DFT results

A defect pair of N-site C and Al-site Li in w-AlN (charge 0, spin 1/2, about Cs symmetry, nucleus: Al with 3 N at 1.87 to 1.89 Å and 1 C at 2.21 Å, 2.21 Å from the atom with the most spin, mean of 2 alike) was studied in PBEsol on HSE06 geometries (remark: this charge is never the stable one), where its quadrupole coupling constant C$_Q$(²⁷Al) equals 12.2 MHz and its Voronoi atomic spin population ρ equals 0.050 electrons.
Within DD-PBE0 on HSE06 geometries, a defect pair of Al-site Ca and Al-site Si in α-Al$_2$O$_3$ (R$\bar{3}$c) (charge -1, spin 1/2, about C1 symmetry, nucleus: Al with 6 O at 1.83 to 2.02 Å, 3.43 Å from the atom with the most spin) (remark: this charge is never the stable one) is found to have a quadrupole coupling constant C$_Q$(²⁷Al) of 2.94 MHz and a Voronoi atomic spin population ρ of 0.007 electrons.